Rb₂PdHgI₆ (I4/mmm, tetragonal) by GGA-PBE → theoretical density 4.724 g/cm3, mean nearest-neighbour distance 2.994 angstrom, lattice parameter along the a axis 8.584 angstrom, unit-cell parameter c 11.82 angstrom, average nearest-neighbor distance around Rb (CN = 12) 4.268 angstrom
ordered GaSe₀.₅S₀.₅, neutral Se vacancy defect in a sheet, 36-site supercell by HSE06@PBE (remark: doubtful) → valence band maximum below the vacuum level 5.7 eV
LuY₂Ni₃Sb₃ (P3m1, trigonal) by GGA-PBE (remark: doubtful: the gap is so narrow that the bands may be inverted) → directionally averaged hole effective mass (harmonic mean) 0.231 m_0
Ta₃MoO₆ (R3, rhombohedral) by GGA-PBEsol → enthalpy of formation -2.1 eV atom⁻¹